Relaxed structures from a DFT study of interstitial C near the interface of amorphous Al2O3 on amorphous InGaZn4O7

They can include metastable forms and reference structures, such as a clean host or a free molecule. Learned potentials proposed many of the starting structures, and made any amorphous part.

A periodic cell (Al52CGa11In11O155Zn44, charge +4), relaxed in HSE06:
274
Lattice="11 0 0 0 11 0 0 0 25.5228" pbc="T T T"
Al 3.595 1.385 0.051
Zn 3.571 4.419 0.053
Zn 0.526 1.373 0.159
O 5.515 3.905 0.16
O 8.532 7.764 0.17
Al 10.655 4.614 0.37
Zn 2.21 6.989 0.374
Zn 10.485 7.923 0.437
Zn 5.077 8.663 0.394
Ga 6.632 0.508 0.508
O 6.97 9.738 0.585
In 7.544 5.83 0.658
O 3.189 8.86 0.776
Zn 8.615 2.307 1.402
O 2.983 5.628 1.426
O 6.008 7.206 1.422
O 3.94 1.881 1.714
O 10.424 1.566 1.819
O 7.764 3.991 2.046
O 6.867 1.372 2.109
O 0.883 7.595 2.092
In 7.735 8.444 2.101
In 5.72 3.191 2.229
O 10.841 4.483 2.159
Zn 4.457 6.524 2.356
Zn 1.364 5.692 2.566
O 8.689 6.604 2.575
Zn 2.379 8.877 2.601
Zn 10.691 10.878 2.707
O 9.539 9.34 2.926
Ga 3.072 0.946 3.05
O 1.684 10.675 3.005
Zn 0.346 2.765 3.15
O 4.872 4.859 3.261
Zn 10.469 7.655 3.476
In 8.968 4.8 3.595
O 3.804 7.902 3.624
O 6.969 9.567 3.634
Zn 6.318 0.617 3.822
O 4.407 10.969 3.848
O 2.164 2.383 3.875
O 5.479 2.518 4.35
O 1.963 5.419 4.435
Zn 5.289 8.953 4.398
In 3.478 3.832 4.586
Ga 8.669 9.98 4.568
O 10.309 0.132 4.732
O 10.218 3.359 4.704
Zn 5.795 5.69 4.741
O 0.947 8.368 4.831
O 9.971 6.306 5.025
Zn 2.605 7.254 5.033
Zn 1.097 10.319 4.976
O 7.6 4.976 5.238
O 7.689 0.404 5.301
O 6.381 7.333 5.476
Zn 4.294 0.421 5.725
In 0.394 4.816 5.719
Zn 9.4 1.554 5.776
Ga 8.16 6.834 5.824
O 8.929 8.637 5.826
O 4.664 4.655 6.044
In 6.439 3.227 6.107
O 2.41 0.14 6.181
O 5.137 9.678 6.241
In 10.788 7.941 6.531
Zn 1.46 1.669 6.704
O 1.817 3.555 6.665
O 3.231 7.631 6.829
Zn 6.69 10.756 6.865
O 5.398 1.419 7.024
O 8.162 2.401 7.048
Zn 5.221 7.922 7.034
O 0.549 6.136 7.415
Zn 2.802 9.522 7.38
O 10.735 1.405 7.485
O 8.672 6.82 7.676
O 0.847 9.234 7.684
Zn 4.681 5.074 7.933
O 6.231 3.963 8.18
Zn 2.274 6.783 8.259
Zn 9.672 2.758 8.35
Zn 4.199 1.104 8.512
Ga 1.992 3.752 8.506
O 5.641 6.743 8.484
Zn 0.107 10.788 8.485
Zn 6.886 2.17 8.608
Zn 7.323 5.553 8.623
O 7.049 10.033 8.62
Zn 10.317 5.641 8.922
O 3.871 10.211 8.898
O 2.647 2.115 8.991
In 8.264 8.418 8.97
O 8.823 4.388 9.123
O 3.127 5.074 9.096
O 0.443 3.955 9.425
O 9.587 9.934 9.588
O 5.648 1.322 9.907
O 8.566 1.865 9.932
O 2.393 7.583 9.979
Zn 5.641 10.203 10.078
O 1.199 10.932 10.17
O 10.44 6.943 10.386
O 7.571 7.039 10.37
Zn 5.593 7.225 10.358
Ga 8.422 0.12 10.465
In 2.822 9.545 10.598
Ga 8.424 3.552 10.75
In 2.183 1.624 10.963
Zn 3.477 5.074 11.091
Ga 1.078 7.135 11.138
Zn 10.838 9.918 11.127
O 4.725 8.75 11.21
Ga 5.449 2.348 11.369
O 6.708 3.707 11.366
Zn 0.463 4.237 11.37
O 7.114 10.302 11.379
O 3.795 3.175 11.648
Zn 8.973 6.611 11.631
O 9.602 4.578 11.682
O 3.425 0.209 11.836
O 4.969 6.047 11.915
O 1.035 8.754 12.015
O 9.56 0.047 12.084
O 0.653 2.427 12.125
O 1.699 5.645 12.12
Zn 6.496 5.157 12.674
Zn 4.373 7.718 12.783
Ga 10.156 1.55 12.905
Zn 7.944 9.915 13.026
O 5.627 1.46 13.101
O 8.579 2.51 13.127
O 9.118 8.409 13.339
Al 4.036 0.527 13.432
O 8.2 5.93 13.406
Zn 9.346 4.36 13.594
Zn 4.142 3.346 13.71
Zn 0.081 8.604 13.705
O 2.833 7.568 13.878
Al 1.905 6.052 14.043
Ga 7.051 2.208 14.091
O 3.118 1.762 14.191
Zn 1.401 2.612 14.191
O 6.165 3.894 14.248
O 2.845 4.572 14.394
O 0.272 6.766 14.384
O 4.123 10.067 14.449
O 10.984 1.216 14.451
O 10.918 3.995 14.49
Al 8.616 7.247 14.543
O 5.459 7.933 14.588
O 7.08 10.384 14.734
O 1.216 9.712 14.853
Al 2.793 8.941 14.984
C 5.879 6.938 15.251
O 7.103 6.783 15.472
Al 5.561 9.815 15.503
Al 0.255 10.99 15.607
O 5.094 6.024 15.737
O 7.655 1.799 15.814
Al 5.98 4.394 15.962
O 9.609 10.339 15.989
Al 8.003 0.081 16.08
O 2.007 6.093 16.136
O 9.398 7.598 16.067
O 4.54 3.368 16.225
Al 10.844 3.851 16.206
Al 2.847 4.353 16.209
Al 0.249 6.806 16.181
O 1.516 3.181 16.329
O 3.208 8.453 16.64
O 5.274 0.241 16.673
O 7.531 4.319 16.801
O 10.352 5.432 16.852
O 6.239 8.946 16.895
O 0.809 0.52 17.108
Al 9.825 8.968 17.088
Al 4.799 1.873 17.209
O 9.807 2.937 17.22
O 0.464 8.33 17.154
Al 7.994 2.588 17.504
Al 3.357 6.627 17.481
Al 1.557 1.945 17.621
Al 8.72 5.41 17.616
O 7.683 0.041 17.823
O 3.184 4.832 17.906
Al 1.978 8.806 17.938
O 3.244 1.587 17.989
Al 6.378 7.71 18.145
O 6.183 2.546 18.165
Al 6.035 10.391 18.157
O 7.734 6.646 18.388
O 4.977 6.673 18.401
O 2.385 7.313 18.724
O 9.452 9.477 18.72
O 1.067 3.019 18.916
O 2.274 10.156 18.949
O 8.781 1.949 19.074
Al 10.184 3.11 19.156
O 9.113 4.601 19.162
Al 8.927 0.195 19.31
O 5.938 8.985 19.291
O 5.103 0.346 19.417
Al 3.337 0.494 19.402
Al 2.53 4.279 19.499
Al 5.735 3.167 19.765
O 6.419 4.793 20.034
O 3.926 3.152 20.085
O 1.116 5.334 20.078
Al 5.125 5.998 20.079
Al 9.966 8.57 20.125
Al 8.12 5.639 20.219
O 0.691 8.481 20.201
O 10.644 0.306 20.29
Al 1.958 7.027 20.408
O 9.152 7.104 20.434
Al 1.157 10.216 20.51
O 3.524 5.618 20.623
O 7.734 10.878 20.607
Al 4.958 8.71 20.731
O 2.377 0.546 20.878
Al 6.117 0.458 21.041
O 10.537 3.054 20.96
O 3.239 8.394 21.051
O 5.883 2.194 21.209
O 5.796 7.197 21.201
Al 0.589 4.377 21.446
Al 10.736 1.462 21.726
O 9.497 9.234 21.691
O 5.211 10.091 21.718
Al 4.174 2.715 21.884
O 8.391 5.574 22.039
O 2.216 3.777 22.055
O 1.801 6.653 22.172
Al 8.979 7.339 22.209
Al 8.396 10.534 22.269
O 0.896 10.158 22.411
Al 3.261 5.382 22.549
O 9.22 1.17 22.559
Al 2.31 0.396 22.674
O 3.93 1.216 22.814
O 4.691 4.159 22.824
Al 2.929 8.111 22.814
O 6.802 0.397 22.968
O 1.027 1.689 23.003
O 10.792 4.821 22.977
O 7.585 7.97 23.013
Al 5.938 7.247 23.128
O 4.175 6.876 23.181
O 10.403 7.518 23.271
O 7.547 3.428 23.402
Al 8.961 4.606 23.364
Al 10.58 9.341 23.415
Al 5.004 10.606 23.445
O 3.209 9.89 23.525
Al 7.878 1.714 23.562
Al 0.778 6.377 23.681
Al 1.618 3.328 23.817
O 8.92 9.979 23.926
Al 6.029 4.25 24
O 2.252 5.129 24.105
O 5.716 8.906 24.098
O 6.511 5.911 24.22
O 1.878 7.905 24.244
Al 7.666 8.906 24.57
O 2.994 2.779 24.786
Al 2.081 9.604 25.042
O 5.025 0.443 25.109
O 0.374 3.212 25.138
O 9.057 4.765 25.137
O 0.257 9.571 25.123
O 7.986 1.493 25.273
O 0.308 6.175 25.441
O 2.15 0.358 25.496

A periodic cell (Al52CGa11In11O155Zn44, charge +4), relaxed in HSE06:
274
Lattice="11 0 0 0 11 0 0 0 25.5228" pbc="T T T"
O 2.159 0.356 -0.002
Al 3.598 1.39 0.061
Zn 3.574 4.407 0.062
Zn 0.532 1.367 0.172
O 5.512 3.883 0.166
O 8.548 7.775 0.189
Al 10.671 4.613 0.376
Zn 2.235 6.979 0.357
Zn 10.503 7.923 0.45
Zn 5.081 8.666 0.404
Ga 6.635 0.514 0.518
O 6.98 9.745 0.601
In 7.563 5.838 0.668
O 3.19 8.852 0.779
Zn 8.616 2.317 1.41
O 2.992 5.625 1.431
O 6.013 7.211 1.429
O 3.919 1.912 1.724
O 10.421 1.57 1.829
O 6.862 1.377 2.122
O 7.763 3.992 2.061
O 0.868 7.602 2.097
In 7.731 8.448 2.119
In 5.72 3.199 2.249
O 10.851 4.489 2.163
Zn 4.468 6.519 2.363
Zn 1.367 5.707 2.567
O 8.681 6.601 2.579
Zn 2.374 8.873 2.602
Zn 10.672 10.885 2.724
Ga 3.052 0.952 3.043
O 9.528 9.342 2.955
O 1.67 10.675 3.001
Zn 0.334 2.781 3.156
O 4.893 4.873 3.297
Zn 10.468 7.657 3.494
In 8.948 4.81 3.62
O 3.797 7.892 3.623
O 6.955 9.55 3.668
Zn 6.315 0.598 3.822
O 4.399 10.976 3.817
O 2.147 2.377 3.912
O 5.459 2.508 4.374
O 1.967 5.431 4.435
Zn 5.255 8.949 4.422
In 3.474 3.847 4.587
Ga 8.662 9.973 4.6
O 10.215 3.375 4.715
O 10.298 0.137 4.752
Zn 5.771 5.737 4.809
O 0.963 8.365 4.84
O 9.959 6.317 5.034
Zn 1.099 10.313 4.968
Zn 2.636 7.255 5.069
O 7.665 0.386 5.338
O 7.582 4.992 5.263
O 6.382 7.364 5.571
Zn 4.275 0.497 5.682
In 0.391 4.848 5.718
Zn 9.378 1.548 5.807
Ga 8.163 6.844 5.873
O 8.947 8.639 5.858
In 6.425 3.237 6.126
O 4.647 4.652 6.065
O 2.398 0.178 6.152
O 4.981 9.696 6.219
Zn 1.409 1.719 6.537
In 10.812 7.974 6.551
O 1.81 3.582 6.662
Zn 6.609 10.705 6.846
O 3.272 7.609 6.858
O 5.404 1.404 7.035
O 8.165 2.425 7.074
Zn 5.307 8.022 7.183
Zn 2.875 9.536 7.322
O 0.548 6.16 7.418
O 10.743 1.451 7.453
O 8.674 6.806 7.721
O 0.894 9.258 7.691
Zn 4.635 5.071 7.954
O 6.193 3.95 8.197
Zn 2.289 6.783 8.267
Zn 9.697 2.799 8.376
O 6.759 9.617 8.434
Zn 0.156 10.841 8.429
Zn 4.202 1.107 8.523
Ga 1.958 3.726 8.507
Zn 6.902 2.185 8.614
Zn 7.267 5.558 8.65
O 5.588 6.699 8.566
Zn 10.257 5.687 8.881
O 3.864 10.218 8.917
O 2.677 2.136 9.028
In 8.268 8.401 9.044
O 8.781 4.419 9.145
O 3.078 5.049 9.132
O 0.376 3.935 9.386
O 9.513 10.033 9.511
O 5.703 1.287 9.904
O 8.591 1.916 9.982
O 2.417 7.55 10.003
Zn 5.645 10.139 10.036
O 1.191 10.954 10.141
O 10.409 7.007 10.34
O 7.54 7.03 10.441
Zn 5.563 7.213 10.433
Ga 8.498 0.206 10.583
In 2.815 9.537 10.595
Ga 8.401 3.613 10.775
In 2.195 1.618 10.973
Zn 10.818 9.892 11.004
Zn 3.475 5.048 11.111
Ga 1.054 7.125 11.109
Zn 0.413 4.224 11.328
O 4.7 8.739 11.289
O 7.175 10.223 11.284
Ga 5.468 2.336 11.354
O 6.697 3.727 11.416
O 3.815 3.15 11.653
O 9.576 4.649 11.714
Zn 8.97 6.655 11.657
O 3.4 0.192 11.85
O 1.041 8.781 11.93
O 4.927 6.027 11.997
O 9.624 0.032 12.116
O 0.677 2.448 12.134
O 1.577 5.642 12.142
Zn 6.508 5.2 12.756
Zn 4.223 7.675 12.832
Ga 10.218 1.544 12.922
O 5.683 1.366 13.043
Zn 7.85 9.777 12.997
O 8.633 2.504 13.12
O 9.184 8.389 13.15
Al 4.067 0.486 13.427
Zn 9.367 4.325 13.626
O 8.207 5.917 13.569
Zn 0.134 8.76 13.609
Zn 4.186 3.338 13.706
O 2.62 7.541 13.891
Ga 7.08 2.145 14.032
Al 1.704 5.946 14.071
O 3.202 1.742 14.218
Zn 1.493 2.649 14.208
O 6.18 3.798 14.222
O 2.85 4.552 14.329
O 10.953 6.882 14.398
Al 9.099 7.177 14.416
O 4.098 10.005 14.428
O 0.016 1.313 14.501
O 0.037 4.165 14.462
O 5.362 7.813 14.685
O 7.036 10.276 14.701
O 1.182 9.778 14.844
Al 2.724 8.935 14.989
C 5.336 6.757 15.396
Al 5.52 9.713 15.503
Al 0.222 0.041 15.634
O 6.392 6.093 15.607
O 7.679 1.739 15.763
Al 6.133 4.318 15.941
O 4.261 6.282 15.897
Al 7.942 0.017 16.039
O 1.717 5.966 15.977
O 9.584 10.347 15.957
O 9.1 7.637 16.088
Al 10.942 3.928 16.199
Al 2.909 4.444 16.162
Al 0.18 6.806 16.22
O 1.597 3.2 16.299
O 4.613 3.424 16.253
O 5.296 0.206 16.644
O 3.092 8.505 16.656
O 7.634 4.192 16.824
O 10.265 5.458 16.837
O 6.208 8.887 16.912
O 0.807 0.534 17.13
O 0.348 8.324 17.134
Al 9.7 8.963 17.067
Al 4.83 1.861 17.177
O 9.918 2.936 17.183
Al 8.082 2.509 17.462
Al 3.462 6.687 17.536
Al 1.595 1.963 17.582
Al 8.706 5.351 17.652
O 7.686 0.002 17.796
O 3.124 4.912 17.876
Al 1.873 8.799 17.949
O 3.274 1.566 17.958
O 6.223 2.481 18.156
Al 6.423 7.687 18.182
Al 6.037 10.362 18.152
O 7.734 6.58 18.426
O 5.007 6.694 18.496
O 2.348 7.305 18.698
O 9.427 9.454 18.726
O 1.119 3.03 18.893
O 2.236 10.149 18.944
O 8.855 1.907 19.013
Al 10.241 3.089 19.128
O 9.149 4.563 19.188
Al 8.943 0.168 19.309
O 6.02 8.976 19.323
O 5.088 0.295 19.41
Al 3.326 0.469 19.373
Al 2.532 4.292 19.459
Al 5.751 3.145 19.734
O 3.941 3.18 20.049
O 6.441 4.763 20.051
O 1.125 5.327 20.082
Al 5.155 5.971 20.142
Al 9.965 8.552 20.127
Al 8.147 5.603 20.238
O 0.693 8.474 20.18
O 10.642 0.281 20.298
Al 1.977 7.014 20.403
O 9.163 7.082 20.445
Al 1.157 10.21 20.508
O 3.528 5.629 20.63
O 7.742 10.899 20.607
Al 4.991 8.694 20.735
O 2.384 0.542 20.864
O 10.579 3.024 20.937
Al 6.11 0.445 21.03
O 3.262 8.385 21.038
O 5.873 2.178 21.183
O 5.821 7.185 21.241
Al 0.61 4.355 21.441
Al 10.748 1.445 21.727
O 9.489 9.224 21.689
O 5.23 10.074 21.729
Al 4.172 2.724 21.861
O 2.239 3.764 22.059
O 8.402 5.561 22.057
O 1.81 6.657 22.171
Al 8.981 7.33 22.219
Al 8.402 10.539 22.268
O 0.905 10.147 22.403
O 9.229 1.173 22.563
Al 3.27 5.381 22.555
Al 2.327 0.394 22.66
O 3.943 1.218 22.797
O 4.707 4.161 22.814
Al 2.938 8.114 22.808
O 6.809 0.398 22.974
O 1.038 1.677 23.003
O 10.808 4.798 22.974
O 7.598 7.953 23.046
O 4.18 6.878 23.194
Al 5.946 7.245 23.157
O 10.412 7.512 23.27
O 7.555 3.421 23.413
Al 8.976 4.591 23.376
Al 10.588 9.336 23.416
Al 5.016 10.612 23.449
O 3.216 9.896 23.525
Al 7.887 1.709 23.572
Al 0.788 6.375 23.678
Al 1.624 3.32 23.816
O 8.929 9.981 23.924
Al 6.032 4.241 24.01
O 2.26 5.127 24.106
O 5.727 8.911 24.113
O 6.509 5.902 24.246
O 1.885 7.909 24.24
Al 7.68 8.912 24.585
O 3.002 2.774 24.778
Al 2.088 9.606 25.044
O 5.028 0.449 25.117
O 0.385 3.206 25.144
O 9.071 4.762 25.147
O 0.265 9.573 25.12
O 7.995 1.49 25.284
O 0.323 6.173 25.44

A periodic cell (Al52CGa11In11O155Zn44, charge +3, net moment 1 μB), relaxed in HSE06:
274
Lattice="11 0 0 0 11 0 0 0 25.5228" pbc="T T T"
Al 3.61 1.379 0.042
Zn 3.583 4.414 0.043
Zn 0.545 1.369 0.157
O 5.524 3.896 0.153
O 8.551 7.767 0.171
Al 10.675 4.612 0.354
Zn 2.232 6.979 0.352
Zn 10.506 7.919 0.428
Zn 5.087 8.658 0.385
Ga 6.646 0.511 0.505
O 6.99 9.742 0.581
In 7.566 5.834 0.652
O 3.197 8.851 0.77
Zn 8.624 2.315 1.399
O 2.992 5.625 1.421
O 6.017 7.208 1.419
O 3.955 1.881 1.703
O 10.433 1.571 1.812
O 7.772 3.999 2.042
O 6.877 1.377 2.106
O 10.852 4.489 2.142
O 0.876 7.601 2.088
In 7.74 8.45 2.102
In 5.727 3.199 2.232
Zn 4.463 6.529 2.356
Zn 1.367 5.702 2.561
O 8.691 6.608 2.572
Zn 2.372 8.884 2.593
Zn 10.69 10.892 2.719
O 9.537 9.353 2.929
Ga 3.069 0.957 3.037
O 1.681 10.682 3.009
Zn 0.343 2.782 3.147
O 4.878 4.869 3.268
Zn 10.47 7.668 3.486
In 8.96 4.812 3.605
O 3.797 7.906 3.617
O 6.963 9.575 3.631
Zn 6.315 0.631 3.826
O 2.171 2.409 3.838
O 4.403 10.988 3.84
O 5.497 2.53 4.348
O 1.958 5.436 4.435
Zn 5.28 8.958 4.397
In 3.468 3.847 4.584
Ga 8.66 9.993 4.571
O 10.295 0.147 4.739
O 10.212 3.375 4.696
Zn 5.782 5.704 4.764
O 0.941 8.382 4.834
O 9.967 6.311 5.027
Zn 2.604 7.273 5.043
Zn 1.084 10.337 4.996
O 7.592 4.992 5.249
O 7.678 0.411 5.316
O 6.368 7.348 5.499
Zn 4.275 0.444 5.718
In 0.387 4.826 5.724
Zn 9.402 1.558 5.817
Ga 8.147 6.848 5.848
O 8.927 8.637 5.806
O 4.649 4.655 6.048
In 6.434 3.231 6.123
O 2.398 0.166 6.183
O 5.086 9.691 6.217
In 10.775 7.948 6.537
O 1.803 3.567 6.667
Zn 1.478 1.67 6.822
O 3.222 7.647 6.84
Zn 6.657 10.749 6.858
O 5.388 1.427 7.02
O 8.167 2.424 7.076
Zn 5.231 7.973 7.079
O 0.532 6.147 7.426
Zn 2.791 9.542 7.382
O 10.714 1.428 7.514
O 8.675 6.845 7.696
O 0.82 9.274 7.66
Zn 4.657 5.083 7.938
O 6.212 3.977 8.182
Zn 2.26 6.801 8.266
Zn 9.68 2.801 8.41
Zn 4.203 1.129 8.527
Ga 1.962 3.785 8.509
O 5.613 6.742 8.494
O 6.922 9.877 8.541
Zn 0.077 10.801 8.505
Zn 6.903 2.209 8.637
Zn 7.293 5.581 8.658
Zn 10.267 5.685 8.939
O 3.841 10.242 8.9
O 2.606 2.121 8.953
In 8.269 8.432 9.036
O 3.1 5.092 9.102
O 8.78 4.42 9.166
O 0.396 3.966 9.408
O 9.544 10.008 9.605
O 5.658 1.345 9.912
O 8.555 1.925 9.99
O 2.334 7.623 9.973
Zn 5.642 10.196 10.059
O 1.185 10.946 10.177
O 7.547 7.049 10.401
O 10.387 7 10.393
Zn 5.565 7.226 10.371
Ga 8.454 0.201 10.57
In 2.816 9.556 10.612
Ga 8.377 3.62 10.819
In 2.182 1.64 10.961
Zn 3.44 5.085 11.117
Ga 1.037 7.158 11.149
Zn 10.828 9.948 11.148
O 4.717 8.772 11.207
Ga 5.443 2.388 11.372
O 6.663 3.776 11.425
Zn 0.434 4.245 11.369
O 7.128 10.293 11.351
O 3.764 3.172 11.627
O 9.596 4.636 11.707
Zn 8.939 6.666 11.704
O 3.422 0.223 11.823
O 4.916 6.074 11.894
O 0.983 8.764 12.042
O 9.562 0.065 12.142
O 0.638 2.438 12.11
O 1.667 5.652 12.094
Zn 6.394 5.249 12.819
Zn 4.427 7.756 12.832
Ga 10.153 1.593 12.945
Zn 7.898 9.879 13.028
O 5.632 1.467 13.084
O 8.564 2.536 13.109
Al 4.045 0.528 13.42
O 9.046 8.364 13.372
O 8.162 5.927 13.451
Zn 9.329 4.407 13.621
Zn 4.167 3.335 13.744
Zn 0.018 8.569 13.733
O 2.801 7.578 13.833
Al 1.909 6.058 14.043
Ga 7.046 2.222 14.097
O 3.121 1.758 14.174
Zn 1.42 2.629 14.181
O 6.139 3.876 14.29
O 2.811 4.542 14.354
O 0.269 6.737 14.373
O 4.097 10.079 14.429
O 0.008 1.216 14.459
O 10.888 3.947 14.482
Al 8.469 7.241 14.621
O 5.373 7.966 14.618
O 7.05 10.351 14.714
O 1.184 9.686 14.861
Al 2.78 8.938 14.952
C 5.796 6.784 15.07
Al 5.538 9.706 15.478
O 7.018 6.785 15.585
Al 0.243 10.979 15.61
O 7.666 1.762 15.795
O 4.957 6.002 15.865
Al 5.938 4.439 15.997
O 9.594 10.318 15.983
Al 7.967 0.035 16.066
O 2.007 6.079 16.102
O 9.388 7.575 16.076
O 4.527 3.33 16.214
Al 10.844 3.82 16.198
Al 2.861 4.359 16.184
Al 0.247 6.776 16.166
O 1.526 3.179 16.32
O 3.228 8.461 16.606
O 5.277 0.2 16.661
O 7.513 4.282 16.82
O 10.351 5.401 16.837
O 6.317 8.967 16.898
O 0.793 0.52 17.11
Al 9.832 8.946 17.082
Al 4.802 1.836 17.178
O 9.805 2.912 17.217
O 0.467 8.294 17.156
Al 3.47 6.619 17.407
Al 7.988 2.54 17.493
Al 1.571 1.936 17.606
Al 8.722 5.367 17.605
O 7.698 0.066 17.823
O 3.218 4.827 17.881
Al 2.002 8.76 17.91
O 3.253 1.559 17.979
Al 6.431 7.676 18.086
Al 6.059 10.364 18.138
O 6.178 2.503 18.157
O 7.771 6.607 18.425
O 5.025 6.678 18.432
O 2.455 7.276 18.68
O 9.463 9.466 18.715
O 1.082 3.012 18.901
O 2.279 10.124 18.92
O 8.79 1.943 19.087
Al 10.195 3.096 19.142
O 9.148 4.589 19.162
Al 8.939 0.186 19.297
O 6.003 8.953 19.276
O 5.112 0.297 19.413
Al 3.351 0.451 19.37
Al 2.556 4.276 19.457
Al 5.746 3.153 19.745
O 6.441 4.77 20.033
O 3.939 3.151 20.072
O 1.154 5.324 20.06
Al 5.162 5.99 20.081
Al 9.996 8.558 20.114
Al 8.145 5.641 20.192
O 0.724 8.458 20.178
O 10.665 0.29 20.283
Al 2.014 7.008 20.37
O 9.198 7.089 20.438
Al 1.179 10.195 20.483
O 3.557 5.613 20.622
O 7.754 10.87 20.605
Al 5.007 8.693 20.703
O 2.403 0.518 20.853
Al 6.128 0.438 21.016
O 10.564 3.042 20.951
O 3.282 8.382 21.029
O 5.891 2.173 21.189
O 5.831 7.182 21.214
Al 0.617 4.368 21.423
Al 10.755 1.451 21.71
O 9.523 9.228 21.684
O 5.247 10.066 21.715
Al 4.19 2.707 21.865
O 8.401 5.569 22.029
O 2.236 3.766 22.052
O 1.828 6.65 22.151
Al 8.999 7.328 22.202
Al 8.416 10.528 22.26
O 0.926 10.134 22.393
Al 3.285 5.376 22.534
Al 2.333 0.379 22.647
O 9.242 1.164 22.553
O 3.947 1.206 22.797
O 4.711 4.146 22.817
Al 2.953 8.103 22.79
O 6.821 0.39 22.969
O 1.05 1.67 22.987
O 10.814 4.816 22.957
O 7.611 7.962 23.017
Al 5.961 7.241 23.122
O 4.196 6.869 23.18
Al 8.981 4.6 23.346
O 10.423 7.509 23.264
O 7.566 3.42 23.397
Al 10.601 9.332 23.397
Al 5.03 10.6 23.433
O 3.233 9.884 23.515
Al 7.897 1.707 23.555
Al 0.802 6.372 23.659
Al 1.636 3.317 23.799
O 8.943 9.975 23.918
Al 6.046 4.242 23.995
O 2.273 5.124 24.094
O 5.74 8.9 24.098
O 6.527 5.904 24.222
O 1.901 7.9 24.226
Al 7.686 8.906 24.566
O 3.005 2.771 24.778
Al 2.099 9.598 25.026
O 5.041 0.438 25.1
O 0.388 3.205 25.12
O 9.077 4.766 25.122
O 0.278 9.564 25.105
O 8.002 1.493 25.269
O 0.332 6.172 25.425
O 2.167 0.349 25.502
